At the r2SCAN-D4//ωB97X-D3(BJ) level, the gas-phase dissociation ZnMe(NMe2) → Zn(NMe2) + CH3 (remark: not checked against measurements) shows a bond dissociation energy at 0 K of 3.01 eV.

According to r2SCAN+rVV10, an F atom (bonded to 2 Al of the surface) of reacted NF3 (split into NO (with O from the slab, with no bond to the surface) and 3 × F (on Al)) on Al2O3 (amorphous, 7.2 surface F per nm²) (coverage 0.90 per nm²) (remark: one small patch, and a learned potential made the glass; the surface is metastable, as it has a lower form; other products may be lower) has a minimum adsorbate–substrate bond length d(F–Al) of 1.85 Å, a d_max(F–Al) to the surface of 1.89 Å and a height along the surface normal, measured from the adsorbate-free slab's topmost heavy atom of -1.7 Å.

At the PW6B95-D3(BJ)//ωB97X-D3(BJ) level, the reactant complex of the gas-phase protolysis SiHCl3 + (CH3)2NNH2 → SiCl3NHN(CH3)2 + H2 (singlet) (remark: not checked against measurements) shows a 298 K enthalpy referenced to the isolated reactants of -25.9 kJ mol⁻¹.

At the transition-state theory on r2SCAN+rVV10 level, one NO molecule in amorphous Si4O5N2 (at one cell's bottleneck, in a ring of 6 Si, 1 N and 5 O atoms, centred 1.97 Å from the nearest atom of the undisturbed glass, closest contact N to O 2.33 Å) (remark: not checked against measurements; a learned potential made the glass; the search can miss sites where the gas takes an electron or reacts; uncertain by an order of magnitude or more; a real film may be far more permeable) shows a log₁₀ gas permeability in mol·m/(m²·s·Pa), that cell, dilute limit, 25 °C of -37.4, a log₁₀ gas permeability in mol·m/(m²·s·Pa), that cell, dilute limit, 200 °C of -29.3, a log₁₀ gas permeability in mol·m/(m²·s·Pa), that cell, dilute limit, 400 °C of -25.2 and a log₁₀ gas permeability in mol·m/(m²·s·Pa), that cell, dilute limit, 900 °C of -20.9.

At the RPBE level, PH3/(2×1)-O/W(110) with half a monolayer of threefold-site O (coverage 0.88 per nm², reacted: split into PH2 (on W) and H (on W), 1 P-H bond opened) (remark: not checked against measurements; other products may be lower) shows a ΔE_ads, reactive, from the gas phase (exothermic < 0) of -1.08 eV.

According to r2SCAN+rVV10//rev-vdW-DF2, adsorbed SiO on Ru(0001) with preadsorbed Si at 15.7 atoms/nm² (1.02 nm² cell) (remark: the same calculation in rev-vdW-DF2 missed its lab check on clean surfaces; the layer is metastable) has an adsorption energy ΔE_ads (exothermic negative) of -3.29 eV and an adsorption energy difference from the bare surface (positive if weaker) of 0.00 eV.

At the DD-PBE0 on HSE06 geometries level, N on C's site next to a vacancy of Si in 3C-SiC in F-43m (3C polytype, charge 0, spin 3/2, about C3v symmetry, nucleus: Si with 4 C at 1.84 to 1.90 Å, 1.84 Å from the atom with the most spin, mean of 3 alike) (remark: a state with opposed spins is lower; not HSE06's ground state; the isotropic part lacks core polarization) shows an A_iso(²⁹Si) of 10.2 MHz and an anisotropic ²⁹Si hyperfine constant b (A∥ = a + 2b) of 0.12 MHz.

At the HSE06 on r2SCAN geometries level, a Zn atom (bonded to 5 O at 1.92 to 2.28 Å) in a-In–Ga–Zn–O with cation ratio In:Ga:Zn = 4:1:1 (defect-free, quenched sample 4) (remark: such values missed their lab check; a learned potential made the glass) shows a ⁶⁷Zn quadrupole coupling constant (C_Q) of -26.3 MHz.

According to ωB97X-D3(BJ), an intermediate of the gas-phase reaction Hf(CH3O)3Cp + Si(NH2)4 → Hf(CH3O)3(NH2) + Si(NH2)3(cyclo[CHCHCHCHCH]) (singlet, with both the old and the new bonds; second reactant: a molecular model of an amino group; surface modeled: silicon nitride) has an entropy minus the summed entropies of the isolated reactants, all at 1 bar and 298 K of -210.2 J/(mol K), a Hf–N distance for the extra bond between the two reactants of 2.33 Å, a bond order (Mayer) of the additional Hf···N bonding interaction between the reactants of 0.46 and an overall charge on the first reactant's atoms by Hirshfeld (stockholder) partitioning of -0.01 e.

At the GGA-PBEsol level, boron interstitial at a 71° mixed dislocation with Burgers vector b = 1/2⟨111⟩ in molybdenum in Im-3m, no. 229 (Burgers vector 1/2⟨111⟩, line along ⟨111⟩, glide plane (110), one defect per 8.1 Å of line) (remark: the same calculation in r2SCAN missed its lab check in other metals) shows an Eb to the dislocation, positive if attractive of 2.37 eV.

At the CCSD(T)//ωB97X-D3(BJ) level, gaseous C2F5I (name: pentafluoroiodoethane) shows an ionization energy without geometry relaxation of 10.47 eV and an AIE of 10.21 eV.

At the RPBE + a wind-force scattering model level, the jump of one host Si atom into a neighboring Si vacancy in NiSi2 in Fm-3m (2.69 Å jump with fractional vector 0, 0, 0.5) (remark: the same calculation in r2SCAN missed its lab check; the real crystal may never be dilute in its defects; its sign is often wrong in transition metals) shows a wind effective charge–resistivity product K for current along the hop direction (negative if the atom is pushed with the electrons) of -74 uOhm cm.

At the ωB97X-D3(BJ) level, gaseous RuO2(OSi(OSiH3)3)(OH) shows a μ of 1.25 D.

At the r2SCAN-D4//ωB97X-D3(BJ) level, the gas-phase dissociative electron attachment e⁻ + Sb(SiMe3) → Sb⁻ + SiMe3 (remark: not checked against measurements) shows a thermochemical reaction threshold ΔE(0 K) of 1.18 eV.

According to r2SCAN-D4//ωB97X-D3(BJ), the gas-phase dissociative electron attachment e⁻ + SnHBr → SnH + Br⁻ (remark: not checked against measurements) has a thermochemical reaction threshold ΔE(0 K) of 0.06 eV.

According to r²SCAN, O_i point defect near the interface of a-HfO2 on a-InGaZn4O7 (4.3 Å into the amorphous HfO2 from interface 1, bonded to 2 Hf + 1 O at charge +2, bonded to 3 Hf at charge -2, Fermi level at the VBM of amorphous InGaZn4O7, against O2 molecules) (remark: one site in one model; not checked against measurements) has a defect formation energy in charge state 0 of 0.05 eV.

At the optB88-vdW//r2SCAN+rVV10 level, the reaction O-H* + MoO2Cl2 → O-MoO2Cl* + HCl at a full inhibitor layer of butanethiol (bound by BuSH + OH* → C4H9S* + H2O; 3.0 per nm²), less one molecule per cell, on hydroxylated m-ZrO2(-111) with 4.5 × 10¹⁴ bridging OH/cm² (1.33 nm² cell) (remark: not checked against measurements; the separated products may be too high) shows a reaction energy between isolated reactants and isolated products of -0.47 eV.

At the transition-state theory on ωB97M(2)//PBE0-D3(BJ) level, the gas-phase reaction GaCl2(NEt2) → GaCl2(NHEt) + C2H4 (remark: not checked against measurements) shows a log10 of the high-pressure-limit rate constant in s⁻¹ at 200 °C of -20.5, a log10 of the high-pressure-limit rate constant in s⁻¹ at 300 °C of -14.5 and a log10 of the high-pressure-limit rate constant in s⁻¹ at 400 °C of -10.3.

According to r2SCAN+rVV10, rutile-type TiO2 with 2 substitutional Al on the Ti sublattice and 1 vacancy on the O sublattice per 8-formula-unit cell (lowest arrangement found, (110) film clamped to the lattice of SnO2, space group P1, the ideal rutile cell's axes a ≤ b) (remark: not checked against measurements) has a lattice parameter a of 4.486 Å, a lattice parameter b of 4.583 Å, a cell parameter along the c axis of 3.201 Å, a volume per formula unit of 32.84 Å³ and a largest deviation of α, β or γ from 90° of 3.6 °.

According to r2SCAN + one-dimensional multiphonon theory with HSE06 coupling, Ni replacing Al (Ni_{Al}) in aluminium nitride (net spin 2 μB at charge +1 and 3 μB at charge 0) (remark: near or past the s-wave limit, so it only shows fast capture; depends on where the coupling is taken; such values missed their lab check badly, and real capture can be far faster) has a direct non-radiative multiphonon capture cross-section for holes at 300 K, defect initially in charge state 0 of 5.8e-15 cm².

At the r2SCAN-D4//ωB97X-D3(BJ) level, the gas-phase dissociative electron attachment e⁻ + i-C3F7OCH3 → CH3OC(CF3)2 + F⁻ (parent molecule: heptafluoroisopropyl methyl ether) (remark: not checked against measurements) shows a thermochemical reaction threshold ΔE(0 K) of 1.29 eV.

At the harmonic transition-state theory on r2SCAN+rVV10//rev-vdW-DF2 level, the surface reaction TaNBr(ads) → TaBr(ads) + N(ads) on ε-TaN(10-11) with N termination (remark: the same calculation in rev-vdW-DF2 missed its lab check on barriers; the saddle has no imaginary mode on a rigid slab) shows a log10 of the forward rate constant in s⁻¹ at 200 °C of -3.0, a log10 of the forward rate constant in s⁻¹ at 300 °C of -0.2, a log10 of the forward rate constant in s⁻¹ at 400 °C of 1.8 and a log10(k_rev/s⁻¹) at 300 °C, per site at unit coverages of 8.4.

At the r2SCAN+rVV10 level, the reaction O-H* + O-GaMe2* → (O)2GaMe* + CH4 (later ligand exchange; following O-H* + GaMe3 → O-GaMe2* + CH4; the grafted Ga is bonded to one O and one OH of the surface) on hydroxylated bixbyite In2O3(111) with 3.4 bridging OH/nm² (1.78 nm² cell) (remark: not checked against measurements) shows an energy of reaction to the separated products, best of the sites examined of 0.73 eV.

At the r2SCAN+rVV10 level, wurtzite Al0.75Sc0.25N with 8.33% La on the cation sublattice ((0001) film at +1% biaxial strain, one quasi-random Al32Sc12La4N48 cell, lowest unconstrained path found for polarization reversal in 48 formula units) (remark: not checked against measurements) shows a barrier height for polarization switching of 56.2 meV per formula unit.